DFT-HSE06 run on interstitial Si near the interface of SiO2 on Si(001) (model 3), 1.0 Å into the amorphous SiO2 from interface 1, bonded to 3 O at charge +2, bonded to 1 H + 3 Si at charge 0, Fermi level at the VBM of Si, against Si (remark: one site in one model; not checked against measurements) finished: defect formation energy in charge state +2 = 2.56 eV
HISS run on O replacing S near the interface of amorphous HfO2 on a single MoS2 layer, 2.1 Å into the monolayer MoS2 from interface 1, at a site bonded to 3 Mo, Fermi level at the VBM of monolayer MoS2, against O2 molecules and orthorhombic S8 (remark: one site in one model; not checked against measurements) finished: defect formation energy in charge state 0 = -0.91 eV
optB88-vdW//rev-vdW-DF2 run on CH3CH2O adsorbed on Ru(0001) precovered with 2.9 tmm per nm², 1.02 nm² cell, tmm: trimethylenemethane (remark: the same calculation in rev-vdW-DF2 missed its lab check on clean surfaces) finished: E_form (ref. CH4(g), H2O(g), H2(g)) = 1.24 eV, change in adsorbate binding energy from the clean surface (positive = weakened, negative = strengthened) = 0.62 eV
HISS run on vacant O site near the interface of (001)-oriented monoclinic ZrO2 on amorphous SiO2, 3.5 Å into the monoclinic ZrO2 from interface 2, at a site bonded to 3 Zr, Fermi level at the VBM of monoclinic ZrO2, against O2 molecules (remark: one site in one model; a nearby site is lower; a lower state of another sort isn't counted; not checked against measurements) finished: defect formation energy in charge state +1 = 1.91 eV
rev-vdW-DF2 run on Al(CH3) on Al(CH3)-precovered (5.3 nm⁻²) Al/Ni-terminated NiAl(110), in-plane cell area 0.94 nm² (remark: this method missed its lab check on clean surfaces) finished: formation energy relative to Al(s), CH4(g) and H2(g) = -0.36 eV, change in adsorbate binding energy from the clean surface (positive = weakened, negative = strengthened) = -0.05 eV
DFT-HSE06 run on Ge on Si's site near the interface of SiO2 on Si0.75Ge0.25(110) strained to Si, 1.1 Å into the amorphous SiO2 from interface 1, at a site bonded to 4 O, Fermi level at the VBM of Si0.75Ge0.25, against Ge and Si (remark: one site in one model; not checked against measurements) finished: defect formation energy in charge state 0 = 3.76 eV
HISS run on As vacancy near the interface of Al2O3 on an As-terminated In0.5Ga0.5As(001) surface, 3.8 Å into the In0.5Ga0.5As from interface 1, the upper As-terminated (001) face of In0.5Ga0.5As against Al2O3, at a site bonded to 2 Ga + 2 In, Fermi level at the VBM of In0.5Ga0.5As, against grey As (remark: one site in one model; the defect moves or rebonds away from this site; includes a wider rearrangement of the stack; not converged with the cell's size; not checked against measurements) finished: defect formation energy in charge state -3 = 4.88 eV
optB88-vdW//rev-vdW-DF2 run on CHOH adsorbed on Mo(110) precovered with 10.7 CO per nm², 1.12 nm² cell (remark: the same calculation in rev-vdW-DF2 missed its lab check on clean surfaces) finished: E_form (ref. CH4(g), H2O(g), H2(g)) = 1.85 eV
optB88-vdW//rev-vdW-DF2 run on CH2CHCH2-precovered Ir(111) (2.9 CH2CHCH2 per nm²) with adsorbed CH3CH2O, in-plane cell area 1.03 nm² (remark: the same calculation in rev-vdW-DF2 missed its lab check on clean surfaces; the layer rearranges into a higher form than its reference, and a lower one may exist) finished: E_form (ref. CH4(g), H2O(g), H2(g)) = 1.56 eV, change in adsorbate binding energy from the clean surface (positive = weakened, negative = strengthened) = 0.16 eV
optB88-vdW//rev-vdW-DF2 run on CH2OH on Rh(111) with 11.9 preadsorbed O atoms per nm², in-plane cell area 1.01 nm² (remark: the same calculation in rev-vdW-DF2 missed its lab check on clean surfaces; the layer rearranges into a higher form than its reference, and a lower one may exist) finished: E_form (ref. CH4(g), H2O(g), H2(g)) = 1.20 eV, change in adsorbate binding energy from the clean surface (positive = weakened, negative = strengthened) = 0.33 eV
HISS run on O vacancy near the a-Al2O3/ZnO(11-20) interface, 0.5 Å into the amorphous Al2O3 from interface 1, at a site bonded to 2 Al + 1 Zn, Fermi level at the VBM of ZnO, against O2 molecules (remark: one site in one model; not checked against measurements) finished: defect formation energy in charge state 0 = 6.27 eV
DFT-r2SCAN run on Ge on Hf's site near the interface of amorphous HfO2 on amorphous SiO2, 0.1 Å into the amorphous HfO2 from interface 2, at a site bonded to 7 O, Fermi level at the VBM of amorphous HfO2, against Ge and hcp Hf (remark: one site in one model; includes a wider rearrangement of the stack; not converged with the cell's size; not checked against measurements) finished: defect formation energy in charge state -2 = 11.17 eV
DFT-r2SCAN run on Cl_O defect in amorphous InGaZnO4 with a low mass density of 5.53 g cm⁻³, O site originally coordinated by Ga (1.85 Å), Zn (1.93 Å) and In (2.14 Å), EF at the CBM, referenced to ½Cl2 and ½O2 (remark: a learned potential made the glass; not checked against measurements; one site in one model; includes a lasting rearrangement of the glass) finished: formation energy in charge state +1 = 0.45 eV
HISS run on H interstitial near the interfaces of ZrO2 on SiO2 on Si(001), 2.4 Å into the amorphous ZrO2 from interface 2, the first interface of SiO2 with ZrO2, bonded to 1 O at charge +1, bonded to 2 Zr at charge -1, Fermi level at the VBM of Si, against H2 molecules (remark: one site in one model; not checked against measurements) finished: defect formation energy in charge state -1 = 0.93 eV
RPBE//rev-vdW-DF2 run on Ru(tmm)(CO) adsorbed on Al/Ru-terminated RuAl(110), tmm: trimethylenemethane (remark: the same calculation in rev-vdW-DF2 missed its lab check) finished: energy of formation from Ru(s), CH4(g), H2O(g) and H2(g) = 6.33 eV
r2SCAN+rVV10//rev-vdW-DF2 run on SiI2OC(CH3)(CHC(CH3)(O)) adsorbed on Ni/Si-terminated NiSi(010) (axes b < a < c) (remark: the same calculation in rev-vdW-DF2 missed its lab check) finished: ΔEf (references: CH4(g), H2O(g), SiH4(g), HI(g), H2(g)) = 0.36 eV
HISS run on interstitial carbon near the 4H-SiC(11-20)/SiO2 interface, 4.6 Å into the amorphous SiO2 from interface 2, bonded to 1 O + 1 Si at charge +2, bonded to 1 O + 2 Si at charge -2, Fermi level at the VBM of 4H-SiC, against graphite (remark: one site in one model; includes a wider rearrangement of the stack; not checked against measurements) finished: defect formation energy in charge state +1 = 4.26 eV, defect formation energy in charge state 0 = 4.81 eV
DFT-HSE06 run on interstitial O near the a-ZrO2/a-Al2O3 interface, 2.6 Å from interface 2 on the a-Al2O3 side, q = +2: 2 Al + 1 O neighbours, q = -2: 3 Al neighbours, EF = E_VBM(a-ZrO2), O2 molecule as reference (remark: one site in one model; the defect moves or rebonds away from this site; its depth differs with its charge; not checked against measurements) finished: defect formation energy in charge state -1 = 3.34 eV
rev-vdW-DF2 run on atomic O adsorbed on Ru/Si-terminated CsCl-type RuSi(110) precovered with 12.3 Si per nm², in-plane cell area 0.97 nm² (remark: this method missed its lab check on clean surfaces) finished: E_form using H2O gas and H2 gas as references = -1.83 eV, change in adsorbate binding energy from the clean surface (positive = weakened, negative = strengthened) = -1.61 eV
DFT-r2SCAN run on vacant Ga site near the interface of pseudomorphic In0.5Ga0.5As on InP(001), 8.1 Å into the In0.5Ga0.5As from interface 1, at a site bonded to 4 As, Fermi level at the VBM of In0.5Ga0.5As, against α-Ga (remark: one site in one model; not checked against measurements) finished: defect formation energy in charge state -2 = 3.69 eV, defect formation energy in charge state -3 = 4.07 eV
HISS run on O vacancy near the SiO2/polar-Al0.25Ga0.75N interfaces, 5.6 Å into the amorphous SiO2 from interface 1, the metal face, (0001), of Al0.25Ga0.75N against SiO2, at a site bonded to 2 Si, Fermi level at the VBM of Al0.25Ga0.75N, against O2 molecules (remark: one site in one model; not converged with the cell's size; not checked against measurements) finished: defect formation energy in charge state +2 = 0.10 eV, defect formation energy in charge state +1 = 3.48 eV
HISS run on interstitial O in amorphous In-Ga-Zn-O with an In:Ga:Zn atomic ratio of 5:1:3, site hosting a peroxo group at defect charge 0, one O neighboring Zn at 2.03 Å and In at 2.18 and 2.65 Å, its partner In at 2.10 and 2.16 Å, Fermi level at the bottom of the conduction band, with respect to 1/2 O2 (remark: a learned potential made the glass; not checked against measurements, and a related check on crystals missed; a single hole may be bound too weakly; one site in one model) finished: formation energy in charge state -1 = 0.09 eV
DFT-HSE06 run on near-interfacial O vacancy in the HfO2/InP(001) heterostructure (In-terminated substrate), 0.3 Å into the amorphous HfO2 from interface 1, the upper cation-terminated (001) face of InP against HfO2, at a site bonded to 1 Hf + 2 In, Fermi level at the VBM of InP, against O2 molecules (remark: one site in one model; includes a wider rearrangement of the stack; not converged with the cell's size; a lower structure may be missing; not checked against measurements) finished: defect formation energy in charge state +2 = -0.91 eV
RPBE//rev-vdW-DF2 run on CH3CH2CCHCCHCH* on Co/Si-terminated CoSi2(110) (remark: the same calculation in rev-vdW-DF2 missed its lab check) finished: E_form using CH4 gas and H2 gas as references = 7.89 eV